First-principles data

Calculations on the [-12-10] step (for a miscut toward (0001)) on the (10-11) surface of elemental ruthenium (P63/mmc) ((20-23) vicinal slab, no reconstruction, step height 1 layer, terrace width 10.8 Å, short first interlayer spacing on the terrace, second-lowest-energy step-edge termination (PBEsol), minimum coordination number 7 at Ru) with LDA on rescaled PBEsol geometries (remark: such dipoles came out smaller than the few measured ones) yield a dipole moment per step-edge period μ_step (positive for a work function decrease) of 0.183 D.
With RPBE on rescaled PBEsol geometries, we obtain for the step along [001] on the (110) surface of NiAl (Pm-3m) (unreconstructed, one layer high, from the vicinal (430) surface with terraces 14.2 Å wide, second lowest-energy edge termination in PBEsol at midway chemical potentials, whose least coordinated atom is Ni with 8 neighbours, with 0.5 fewer Al atoms per period than the crystal and its terraces would have) (remark: such dipoles came out smaller than the few measured ones) a dipole moment per step-edge period μ_step (positive for a work function decrease) of 0.132 D.